DFT results

Si(111) with one Cl bonded to every outermost Si atom, etch step Cl2(g) → Cl (held as an anion, near the surface but with no covalent bond to it) + Cl (on its neighbour Si and a further Si), with the surface's Si-Si parted (the first reaction of Cl2 near the Si-Si back bond of (*Si)3SiCl), 1.15 nm² surface cell by transition-state theory on HSE06-D3(BJ)//r2SCAN+rVV10 (remark: r2SCAN+rVV10 missed its lab check on barriers; another bond may react more easily) -> log10 of the rate of crossing the barrier in s⁻¹ (from the gas at 1 Torr, per free site, 25 °C) -25.5, log10 of the rate of crossing the barrier in s⁻¹ (from the gas at 1 Torr, per free site, 250 °C) -13.5, log10 of the rate of crossing the barrier in s⁻¹ (from the gas at 1 Torr, per free site, 600 °C) -6.9, log10 of the rate constant of crossing the barrier in s⁻¹ (from the adsorbed state, 25 °C) -18.3, log10 of the rate constant of crossing the barrier in s⁻¹ (from the adsorbed state, 250 °C) -5.5
F-terminated Si0.5Ge0.5(100)-(2×1) surface with one F per dimer atom, etch step F2(g) → F (on a further Si) + F (on its neighbour Ge and a further Si), with the surface's Ge-Si parted (the first reaction of F2 near the Ge-Ge back bond of (*Ge)GeF3; once the site has reacted with 2 F2), 1.22 nm² surface cell by transition-state theory on r2SCAN+rVV10 (remark: this method missed its lab check on barriers; another bond may react more easily; one random arrangement of the alloy; the saddle may be that of another motion) -> log10 of the rate of crossing the barrier in s⁻¹ (from the gas at 1 Torr, per free site, 250 °C) 4.4, log10 of the rate of crossing the barrier in s⁻¹ (from the gas at 1 Torr, per free site, 600 °C) 4.1
α-cristobalite SiO2(101) surface with 4.9 single silanols/nm², etch step (*O)3SiF + CH3F(g) → (*O)2SiF2 + *OCH3 (CH3F breaking the Si-O back bond), 1.63 nm² surface cell by transition-state theory on HSE06-D3(BJ)//r2SCAN+rVV10 (remark: r2SCAN+rVV10 missed its lab check on barriers) -> log10 of the rate of crossing the barrier in s⁻¹ (from the gas at 1 Torr, per free site, 25 °C) -42.6, log10 of the rate of crossing the barrier in s⁻¹ (from the gas at 1 Torr, per free site, 250 °C) -23.5, log10 of the rate of crossing the barrier in s⁻¹ (from the gas at 1 Torr, per free site, 600 °C) -13.0, log10 of the rate constant of crossing the barrier in s⁻¹ (from the adsorbed state, 25 °C) -38.8, log10 of the rate constant of crossing the barrier in s⁻¹ (from the adsorbed state, 250 °C) -17.2, log10 of the rate constant of crossing the barrier in s⁻¹ (from the adsorbed state, 600 °C) -5.6
dimerized Ge(100)-(2×1) with one terminal Ge-Cl bond per dimer atom, etch step (*Ge)2(*GeCl)GeCl + MeOH(g) → (*Ge)2(*GeCl)Ge(OCH3) + HCl(g) (MeOH replacing Cl), 1.28 nm² surface cell by transition-state theory on rev-vdW-DF2//r2SCAN+rVV10 (remark: r2SCAN+rVV10 missed its lab check on barriers; the products lie above the transition state; the saddle may be that of another motion) -> log10 of the rate of crossing the barrier in s⁻¹ (from the gas at 1 Torr, per free site, 25 °C) -3.8, log10 of the rate of crossing the barrier in s⁻¹ (from the gas at 1 Torr, per free site, 250 °C) -1.7, log10 of the rate of crossing the barrier in s⁻¹ (from the gas at 1 Torr, per free site, 600 °C) -0.4, log10 of the rate constant of crossing the barrier in s⁻¹ (from the adsorbed state, 25 °C) 2.1, log10 of the rate constant of crossing the barrier in s⁻¹ (from the adsorbed state, 250 °C) 6.4, log10 of the rate constant of crossing the barrier in s⁻¹ (from the adsorbed state, 600 °C) 8.7